* trigonal TiNiCl$_{6}$ (P$\bar{3}$1m, No. 162): rev-vdW-DF2 electron effective mass 2.94 electron masses
* ordered W$_{0.5}$Mo$_{0.5}$S$_{1.5}$Se$_{0.5}$, two-dimensional crystal, +2% uniaxial strain in its plane, at right angles to a shortest lattice vector, other dimensions held: mTASK electron effective mass 0.34 electron masses
* trigonal ZnNi$_{2}$Br$_{6}$ (P$\bar{3}$1m, No. 162), on the lattice of CdNi2Br6: HSE06 (remark: doubtful) electron effective mass 2.06 electron masses
* monoclinic B$_{2}$SbAs (Cm, No. 8): GLLB-SC (remark: doubtful) electron effective mass 0.28 electron masses
* orthorhombic Ta$_{3}$N$_{5}$ (Cmcm, No. 63), -1.5% uniaxial strain along [001]: PBEsol electron effective mass 0.40 electron masses
* monoclinic C$_{2}$H$_{4}$N$_{4}$ (P2$_{1}$/c, No. 14): optB88-vdW (remark: doubtful) electron effective mass 1.47 electron masses
* AgSbS2 (Pnma), +1% biaxial strain in the (010) plane: PBEsol (remark: doubtful) electron effective mass 0.33 electron masses
* rhombohedral Ti$_{3}$Si$_{4}$C$_{7}$ (R3m, No. 160): SOGGA (remark: doubtful) electron effective mass 0.76 electron masses
* rhombohedral ordered Mg$_{0.5}$Hg$_{0.25}$Zn$_{0.25}$Se (R3m, No. 160): r2SCAN electron effective mass 0.13 electron masses
* rhombohedral CsLaSeTe (R3m, No. 160): PBEsol electron effective mass 0.53 electron masses
* tetragonal FrRb$_{2}$VTe$_{4}$ (I$\bar{4}$2m, No. 121), on the lattice of FrRb2TaTe4: r2SCAN electron effective mass 1.07 electron masses
* rhombohedral RbIBr$_{2}$ (R$\bar{3}$m, No. 166), +2.4% uniaxial strain along [0001]: LDA electron effective mass 0.66 electron masses